DFT results

Calculations on Ni substituting for Co in NbIrCo2 in P4/mmm (1 in 16) with optPBE-vdW yield a density of states N(E) averaged over approximately E<sub>F</sub> ± 0.4 eV of 0.864 states/eV per atom.
Calculations on a Zr<sub>Al</sub> center (6-fold site) in δ-Al<sub>3</sub>Ni<sub>2</sub> (sublattice concentration 1/18) with rev-vdW-DF2 yield a density of states N(E) averaged over approximately E<sub>F</sub> ± 0.4 eV of 0.314 states/eV per atom.
With r2SCAN+SOC, we obtain for Lu<sub>2</sub>AuCu in Pmc2<sub>1</sub> a density of states N(E) averaged over approximately E<sub>F</sub> ± 0.4 eV of 0.641 states/eV per atom.
With r2SCAN meta-GGA, we obtain for a Ga<sub>B</sub> center in Pd<sub>13</sub>B<sub>2</sub> in P-1 (sublattice concentration 1/4) a density of states N(E) averaged over approximately E<sub>F</sub> ± 0.4 eV of 0.992 states/eV per atom.
With optB88-vdW, we obtain for a Sn<sub>Ti</sub> center in TiAl<sub>2</sub> in I4<sub>1</sub>/amd (sublattice concentration 1/8) a density of states N(E) averaged over approximately E<sub>F</sub> ± 0.4 eV of 0.525 states/eV per atom.
Calculations on a Ga<sub>W</sub> center in WRh<sub>3</sub> in P6<sub>3</sub>/mmc (8.33% Ga-doped) with HSE06 hybrid DFT yield a density of states N(E) averaged over approximately E<sub>F</sub> ± 0.4 eV of 0.514 states/eV per atom.
With r2SCAN-L, we obtain for ordered Ta<sub>0.25</sub>Nb<sub>0.75</sub>As<sub>0.25</sub>P<sub>0.75</sub> in Cm a density of states N(E) averaged over approximately E<sub>F</sub> ± 0.4 eV of 0.245 states/eV per atom.
With HISS, we obtain for a Sc<sub>Ni</sub><sup>0</sup> center (site 2 of 4) in Sc<sub>3</sub>Ni<sub>8</sub>Sn in Cm (36-atom supercell) a density of states N(E) averaged over approximately E<sub>F</sub> ± 0.4 eV of 0.478 states/eV per atom.
With DFT (PBEsol), we obtain for a Sr<sub>K</sub> center (6-fold site) in K<sub>4</sub>PtP<sub>2</sub> in R-3m (sublattice concentration 1/16) (remark: doubtful: a missing or small moment may come from starting with too little spin, or none) a density of states N(E) averaged over approximately E<sub>F</sub> ± 0.4 eV of 0.625 states/eV per atom.
Calculations on FeSi in Pm-3m with HSE06 hybrid DFT yield a density of states N(E) averaged over approximately E<sub>F</sub> ± 0.4 eV of 0.064 states/eV per atom.
Calculations on a K<sub>Sr</sub> center (site 1 of 2) in Sr<sub>3</sub>SbO<sub>6</sub> in R-3 (sublattice concentration 1/12) with r2SCAN meta-GGA (remark: doubtful: the average over energy may be far from the value at the Fermi level itself, and can even change the other way) yield a density of states N(E) averaged over approximately E<sub>F</sub> ± 0.4 eV of 0.849 states/eV per atom.
Calculations on a Zn<sub>Hf</sub> center in CdI2-type HfTe<sub>2</sub> (sublattice concentration 1/9) with vdW-DF3-opt1 yield a density of states N(E) averaged over approximately E<sub>F</sub> ± 0.4 eV of 0.328 states/eV per atom.
Calculations on a V<sub>In</sub><sup>0</sup> center in CaZnIn in Pnma (24-atom supercell) with MS-B86bl yield a density of states N(E) averaged over approximately E<sub>F</sub> ± 0.4 eV of 0.448 states/eV per atom.
Calculations on a Mo<sub>W</sub> center (site 2 of 4) in W<sub>4</sub>Ni<sub>3</sub> in P1 (sublattice concentration 1/16) with r2SCAN meta-GGA yield a density of states N(E) averaged over approximately E<sub>F</sub> ± 0.4 eV of 0.877 states/eV per atom.
Calculations on Co<sub>21</sub>B<sub>6</sub>Ge<sub>2</sub> in Fm-3m with TM yield a density of states N(E) averaged over approximately E<sub>F</sub> ± 0.4 eV of 0.980 states/eV per atom, a degree of spin polarisation around E<sub>F</sub> of -41.75 % and a maximum local spin moment of 1.775 Bohr magnetons.
Calculations on a V<sub>Sn</sub><sup>0</sup> center (site 3 of 3) in Sr<sub>2</sub>MgGa<sub>3</sub>Sn<sub>4</sub> in C222 (30-atom supercell) with MS0 yield a density of states N(E) averaged over approximately E<sub>F</sub> ± 0.4 eV of 0.416 states/eV per atom.